Computed values

The (100) facet of calcium rhodium arsenide CaRh₃As₂ in C2/m was studied in r2SCAN, where its surface energy equals 1.3 J/m2.
Within r2SCAN+D4, the (101) facet of copper hafnium iodide Cu₂HfI₆ in P2₁/c is found to have a surface energy of 0.2 J/m2.
The (10-14) surface of Ca2AsI in R-3m was studied in r2SCAN, where its surface energy equals 0.4 J/m2.
The (103) facet of Bi₂ThO₄Te in P4/mmm was studied in r2SCAN+rVV10, where its surface energy equals 0.8 J/m2.